First-principles data

formula, system, functional, remark, areal density of Sn(film)–O(electrode) contacts [per nm²], shortest distance from a film tin atom to an electrode oxygen atom [angstrom], average Sn(film)–O(electrode) contact distance [angstrom], areal density of Sn(film)–Sr(electrode) contacts [per nm²], shortest distance from a film tin atom to an electrode strontium atom [angstrom], average Sn(film)–Sr(electrode) contact distance [angstrom]
tetragonal-phase (P4mm) PbTiO3(001) with SrO-terminated SrRuO3(001) top and bottom contacts shorted together, "17 cation planes thick, ending in TiO2, cubic perovskite SrRuO3 strained to fit the film, abrupt single-domain model, with Sn in place of all the outermost cations at its top interface, polarized toward the top interface, at the interface that the polarization points toward", r²SCAN+rVV10, not checked against measurements, 6.6, 2.02, 2.02, 26.6, 3.56, 3.56